Simulation summary

When an O vacancy near the interface of SiO2 deposited on the polar faces of GaN (0.7 Å into the amorphous SiO2 from interface 1, the Ga face, (0001), of GaN against SiO2, total charge +2, reaction: H in the O vacancy + H on a nearby anion → the vacancy + H2) is calculated with HSE06 + transition-state theory with a kT/h prefactor (remark: one path at one site in one model; not checked against measurements), the log10 kr (s⁻¹, ZPE-corrected, T = 125 °C) is 0.4 and the log10 kr (s⁻¹, ZPE-corrected, T = 400 °C) is 5.7. We ran transition-state theory on HSE06-D3(BJ)//r²SCAN+rVV10 (no better than guessing on published processes) on the initial uptake of (tert-butyl)phosphine with no inhibitor on clean p(2×2)-reconstructed Si(100) surface with asymmetric dimers compared with amorphous Al2O3 bearing 7.2 OH groups per nm² (precursor partial pressure 10 Pa) (remark: r2SCAN+rVV10 missed its lab check on sticking probabilities; first steps on ideal surfaces, not a film's selectivity; one patch of a glass that a learned potential made; the limits are for a further step that takes 1 s or no time; the slab has a lower form; this approach missed its lab check on selectivity; uptake on Al2O3 may be too low; uptake on bare Si may be too low) and found that its lower-limit uptake-rate ratio of bare silicon to Al2O3 at 400 °C (log10 scale) is 9.2, its lower-limit uptake-rate ratio of bare silicon to Al2O3 at 500 °C (log10 scale) is 6.5, its lower-limit uptake-rate ratio of bare silicon to Al2O3 at 600 °C (log10 scale) is 4.7, its upper-bound log10 relative uptake rate on clean, unpassivated Si with respect to Al2O3 at 400 °C is 16.8, its upper-bound log10 relative uptake rate on clean, unpassivated Si with respect to Al2O3 at 500 °C is 15.6 and its upper-bound log10 relative uptake rate on clean, unpassivated Si with respect to Al2O3 at 600 °C is 14.3. When a single Ru adatom atop a coherently strained Co monolayer on Ru(0001) is calculated with DFT (PBEsol) (remark: not checked against measurements; the adatom is metastable, as it's lower once it enters or rearranges the surface; a lower route may have been missed; it's partly embedded in the top layer; functionals disagree on its spin; the added element's arrangement is assumed), the minimum activation energy for surface diffusion by hopping is 0.525 eV. When a single Ca vacancy at the Ca-terminated CaSi(010) surface (CrB type) (ideal bulk truncation, energetically most favorable termination) is calculated with DFT (r2SCAN) (remark: not checked against measurements; uses lower magnetic states in which it wasn't relaxed), the effective formation energy at 300 °C relative to the stoichiometric bulk crystal is 0.87 eV. When a Hf dopant on an Al site complexed with an interstitial H atom in corundum (alumina) (charge 0, atom: Hf with 1 H at 1.73 Å and 6 O at 2.01 to 2.18 Å, part of the defect) is calculated with DFT (r2SCAN), the ground-state q_Bader(Hf) is 2.45 e. We ran RPBE//rev-vdW-DF2 on SiClF2* dissociation to SiF2* + Cl* on Si-terminated PtSi(011) (cell axes ordered b < a < c) and found that its barrier height from the adsorbed reactant to the transition state is 0.67 eV. When the gas-phase reaction COBr2⁻ → CBr2⁻ + O is calculated with ωB97M-V//ωB97X-D3(BJ) (remark: not checked against measurements), the ΔE of dissociation at 0 K is 7.30 eV. We ran r²SCAN+rVV10 on the reaction H* + H* → H2(g) (recombinative desorption) at the two atoms of one dimer (Si-H and Ge-H) on (2×1) phase of H-covered Si(001) (2.36 nm² slab cell) (remark: other bonds change too; the surface rearranged as it relaxed) and found that its d(H–H) at the TS (bond formed) is 1.01 angstrom, its R(Si-H) in the transition-state geometry, bond broken is 1.65 angstrom, its R(Ge-H) in the transition-state geometry, bond broken is 2.11 angstrom and its lower limit of the transition-state imaginary frequency is 901 cm⁻¹.